When a surface Si atom (bonded to 4 O, and to O of the adsorbate; 1.5 Å below the adsorbate-free surface's top heavy atom) beside intact adsorbed EtCOOH on dried amorphous SiO2, with strained, exposed Si and 1.4 free OH per nm² (coverage 0.69 per nm²) is calculated with HSE06 ΔSCF on r2SCAN+rVV10 geometries (remark: its lab check passed, but had no case like this; one small patch, and a learned potential made the glass; the surface is metastable, as it has a lower form; at best metastable, as a reacted form is lower), the core-level Si 2p3/2 binding energy (from the vacuum level of the adsorbate-free surface, calibrated to one measured line) is 109.69 eV and the core-level Si 2p3/2 binding-energy shift (relative to the substrate's own line) is 0.84 eV.
We ran PBEsol ΔSCF on r2SCAN+rVV10 geometries on a surface Si atom (bonded to 3 Co and 3 Si, and to O of the adsorbate; 0.1 Å below the adsorbate-free surface's top heavy atom) beside intact adsorbed HCOOH on bare CoSi2(111), ending in a Si-Co-Si trilayer (coverage 0.91 per nm²) (remark: its lab check passed, but had no case like this; at best metastable, as a reacted form is lower) and found that its core-level Si 2p3/2 binding energy (from the Fermi level, calibrated to one measured line) is 99.86 eV and its core-level Si 2p3/2 binding-energy shift (relative to the substrate's own line) is 0.28 eV.
When a surface Si atom (bonded to 4 Si, and to Hf of the adsorbate; 1.5 Å below the adsorbate-free surface's top heavy atom) beside the adsorbed product of the step HfCp(NMe2)3 → Hf(C5H5)(NMe2)2* + NMe2* on bare Si(100), with buckled dimers (p(2×2)) (coverage 0.85 per nm²) is calculated with r2SCAN ΔSCF on r2SCAN+rVV10 geometries (remark: its lab check passed, but had no case like this; the product may have lower forms), the core-level Si 2p3/2 binding energy (from the vacuum level of the adsorbate-free surface, calibrated to one measured line) is 104.42 eV, the core-level Si 2p3/2 binding-energy shift (relative to the substrate's own line) is 0.18 eV, the initial-state part of the Si 2p3/2 shift (relative to the substrate's own line) is 0.22 eV and the final-state (screening) part of the Si 2p3/2 shift (relative to the substrate's own line) is -0.04 eV.
When a surface Si atom (bonded to 4 Ni and Si, and to C of the adsorbate; 0.2 Å above the adsorbate-free surface's top heavy atom) beside reacted ZnEt2 (split into C2H5Zn (on Ni and Si) and C2H5 (on Si)) on NiSi(010) (clean surface, Pnma indexing, b = shortest axis) (adsorption density 0.44 nm⁻²) is calculated with r2SCAN ΔSCF on r2SCAN+rVV10 geometries (remark: its lab check passed, but had no case like this; the thin slab distorts; the surface is metastable, as it has a lower form; other products may be lower), the core-level Si 2p3/2 binding energy (from the Fermi level, calibrated to one measured line) is 99.17 eV, the core-level Si 2p3/2 binding-energy shift (relative to the substrate's own line) is -0.40 eV, the initial-state part of the Si 2p3/2 shift (relative to the substrate's own line) is -0.49 eV and the final-state (screening) part of the Si 2p3/2 shift (relative to the substrate's own line) is 0.09 eV.
When a surface Si atom (bonded to 3 N, and to C of the adsorbate; 0.2 Å below the adsorbate-free surface's top heavy atom) beside intact adsorbed InMe3 on bare (0001)-oriented β-Si3N4 surface (adsorption density 0.67 nm⁻²) is calculated with r2SCAN ΔSCF on r2SCAN+rVV10 geometries (remark: its lab check passed, but had no case like this; the surface is metastable, as it has a lower form; partly dissociated, with a bond stretched by over 18%; at best metastable, as a reacted form is lower), the core-level Si 2p3/2 binding energy (from the vacuum level of the adsorbate-free surface, calibrated to one measured line) is 106.06 eV, the core-level Si 2p3/2 binding-energy shift (relative to the substrate's own line) is -0.75 eV, the initial-state part of the Si 2p3/2 shift (relative to the substrate's own line) is -0.77 eV and the final-state (screening) part of the Si 2p3/2 shift (relative to the substrate's own line) is 0.02 eV.